Formula, Space group, System, Method, Result
NiSi, P4/nmm, -, SCAN, electronic density of states near the Fermi level (within about 0.2 eV) 0.272 states/eV per atom; Fermi-surface average of v_F 5.983 10⁵ m/s
Nb3Ir, Pm-3n, +0.5% biaxial strain in the (001) plane, r²SCAN, electronic density of states near the Fermi level (within about 0.2 eV) 0.563 states/eV per atom; E_strain 1.344 meV per atom; average in-plane stress (tensile positive) 2.490 GPa
AlHf2N3, Immm, -, GGA-PBEsol, electronic density of states near the Fermi level (within about 0.2 eV) 0.226 states/eV per atom
ZrTiAg, I4mm, +2% uniaxial strain along [100], GGA-PBEsol, electronic density of states near the Fermi level (within about 0.2 eV) 0.660 states/eV per atom; Fermi-surface average of v_F 3.333 10⁵ m/s; E_strain 2.056 meV per atom; σ_uniaxial (tensile > 0) 1.938 GPa